Computed values

MACE-MPA-0 (machine-learned potential) run on Ga4AlP4As (Imm2) finished: GH = 41.90 GPa, E_VRH = 107.3 GPa, Poisson's ratio (Hill) = 0.281, estimated Vickers hardness (empirical correlation) = 6.327 GPa, polycrystalline longitudinal sound velocity = 5.922 km/s, speed of sound (shear waves, polycrystal) = 3.269 km/s